First-principles data

With r2SCANh, we obtain for W<sub>12</sub>RuMg<sub>11</sub>O<sub>48</sub> in P2, monoclinic an enthalpy of formation of -2.54 eV/atom.

With DFT (r2SCAN), we obtain for a (101) slab of Al<sub>2</sub>OsFeTa<sub>2</sub> in Cmcm, orthorhombic a surface formation energy of 2.37 J/m².

With r2SCAN+rVV10, we obtain for a neutral Va<sub>V</sub> center in VTa<sub>2</sub>Se<sub>2</sub>S<sub>4</sub> in Cm, monoclinic (V-rich conditions) a defect formation enthalpy ΔH<sub>f</sub> of 5.35 eV.

With RPBE, we obtain for the (111) surface of TaBe2 in Fd-3m an E<sub>ad</sub> of H using RPBE of -0.81 eV, an E<sub>ad</sub> of N using RPBE of -2.02 eV and a hydrogen adsorption energy minus nitrogen adsorption energy calculated with the RPBE functional of 1.21 eV.

With DFT (r2SCAN), we obtain for CaKSCl in Pnma, orthorhombic an enthalpy of formation of -2.19 eV/atom.

Calculations on TaNiGa in Cmcm with DFT (r2SCAN) yield an enthalpy of formation of -0.39 eV/atom.

With DFT (r2SCAN), we obtain for a (0001) slab of LaO in P-3m1, trigonal a surface formation energy of 0.52 J/m².

With DFT (r2SCAN), we obtain for ordered Ti<sub>3</sub>In<sub>0.5</sub>Ga<sub>0.5</sub> in Fm-3m, cubic a density ρ of 5.70 g/cc, an energy relative to competing phases of 34 meV per atom, an E<sub>coh</sub> of 4.41 eV/atom and a DOS at the Fermi level of 0.83 per eV per atom.

With r2SCAN+rVV10, we obtain for Al<sub>7</sub>Ga<sub>6</sub>MoSb<sub>6</sub>As<sub>7</sub>Cl in R3, rhombohedral a maximum local magnetic moment of 2.76 Bohr magnetons, a magnetic polarization J of 0.00 T, an absolute spin polarisation at the Fermi level of 0.00 % and a ferromagnetic stabilization energy relative to the lowest competing magnetic order of -12 meV per magnetic atom.

Calculations on a (102) slab of PdZnO<sub>2</sub> in P4<sub>2</sub>/mmc, tetragonal with DFT (r2SCAN) yield a workfunction of 5.28 eV.

With DFT (r2SCAN), we obtain for Tc<sub>2</sub>Re<sub>5</sub>CN<sub>2</sub> in P-6m2, hexagonal a bulk modulus B of 403 GPa.

Calculations on Mg<sub>2</sub>K<sub>4</sub>SiAs<sub>4</sub> in I-42m, tetragonal with r2SCAN+rVV10 yield a V/N of 27.4 Å³/atom.

With DFT (r2SCAN), we obtain for a (20-21) slab of Tc<sub>3</sub>ThB<sub>2</sub> in P6/mmm, hexagonal a workfunction of 3.75 eV.

Calculations on Al<sub>2</sub>Sr<sub>3</sub>O<sub>5</sub>Te in P4/mmm, tetragonal with DD-r2SCANH with spin-orbit coupling yield a theoretical bandgap energy of 2.32 eV.

With DFT (r2SCAN), we obtain for Nb<sub>5</sub>Si<sub>3</sub> in I4/mcm, tetragonal a bulk modulus B of 201 GPa.

Calculations on a (0001) slab of SnSe<sub>2</sub>O<sub>8</sub> in P-3, trigonal with band alignment in G0W0 (on r2SCAN's bands) yield an ionization energy (G0W0) of 11.18 eV and an electron affinity from one-shot GW of 6.08 eV.